First-principles data

Task: estimate the DFT-HSE06 result for K3Np3HfS8 [No. 166].
Answer: theoretical least direct gap 1.03 eV

Q: What does DFT-r2SCAN give for CaSn5 [No. 191]?
A: The volume is 27.3 Å³ per atom.

Task: estimate the r2SCAN+rVV10 result for MnHf3Se8 [R-3m].
Answer: theoretical band gap 0.00 eV

Task: estimate the DFT-r2SCAN result for CaRh2RuO6 [No. 146].
Answer: energy above hull 107 meV/atom, cohesive energy 5.05 eV/atom and density 6.47 g/cm³

Task: estimate the DFT-r2SCAN result for CaIn2O4 [No. 227].
Answer: distance to the next valence band 0.00 eV

Task: estimate the DFT-r2SCAN result for Pd4Ag3Au4 [Immm].
Answer: interband ε2 (0.5 eV) 59, interband ε2 (0.75 eV) 32, interband ε2 (1 eV) 24, interband ε2 (1.25 eV) 20, interband ε2 (1.5 eV) 19 and interband ε2 (2 eV) 15

Q: What does DFT-r2SCAN give for ScMg2Rh2 [No. 65]?
A: The states at the Fermi level is 0.31 per eV per atom.

Q: What does DFT-r2SCAN give for Be3(PO4)2·2H2O [No. 15]?
A: The shear modulus is 40.8 GPa, the Young's modulus is 98.7 GPa, the Poisson ratio is 0.21, the density is 2.43 g/cm³, the hydrostatic bulk modulus is 49.8 GPa and the universal anisotropy index is 1.7.